| formula | case | functional | remark | result |
|---|---|---|---|---|
| interstitial hydrogen in amorphous indium tin zinc oxide (In:Sn:Zn = 3:1:2) | 18 sampled sites that can trap electrons, Fermi level at the conduction band minimum | HSE06 | a learned potential made the glass; not checked against measurements | fraction of sites with thermodynamically stable charge state +1 100 % |
| interstitial hydrogen in amorphous indium gallium magnesium oxide (In:Ga:Mg = 1:1:1) | 18 sampled sites that can trap electrons, Fermi level at the conduction band minimum | HSE06 | a learned potential made the glass; not checked against measurements | fraction of sites with thermodynamically stable charge state +1 89 %; fraction of sites with thermodynamically stable charge state -1 11 % |